formula	space group	case	theory	remark	principal ²⁹Si hyperfine value (smallest in size) [MHz]	principal ²⁹Si hyperfine value (middle in size) [MHz]	principal ²⁹Si hyperfine value (largest in size) [MHz]
4H-SiC	P6₃mc, No. 186	N_C-Be_Si associate, 4H polytype, charge 0, spin 1/2, on the hexagonal site of C and the hexagonal site of Si, about Cs symmetry, nucleus: Si with 4 C at 1.86 to 1.91 Å, 1.86 Å from the atom with the most spin, mean of 2 alike	HSE	the isotropic part lacks core polarization	23.0	25.9	27.6
beta-Si₃N₄	-	Si_N-O_N associate, charge -1, spin 1/2, on the N site with 3 Si at a mean 1.74 Å and the N site with 3 Si at a mean 1.74 Å, about C1 symmetry, nucleus: Si with 3 Si at 2.17 to 2.19 Å, part of the defect, 2.54 Å from the atom with the most spin	HSE	the isotropic part lacks core polarization	-122	-146	-153
zincblende SiGe	-	vanadium at an interstitial site, an ordered alloy, charge 0, spin 1/2, about C3v symmetry, nucleus: Si with 4 Ge at 2.38 to 2.42 Å and 1 V at 2.53 Å, 2.53 Å from the atom with the most spin	HSE	the ground state is unsure; the isotropic part lacks core polarization	40.8	40.8	41.7
Si	-	V_Si-Bi_Si associate, charge 0, spin 1/2, about Cs symmetry, nucleus: Si with 3 Si at 2.34 to 2.35 Å, 3.85 Å from the atom with the most spin	HSE	the ground state is unsure; may be spin-contaminated; rough, as it's sensitive to the k-mesh; the isotropic part lacks core polarization	194	195	333